## tantalum phosphide (TaP) (No. 63), (001) biaxial strain, ε = +2%
v2-sregTM results
D(E) averaged from about 0.2 eV below to about 0.2 eV above E$_F$: 0.387 states/eV per atom
average electron speed at the Fermi level: 5.250 10⁵ m/s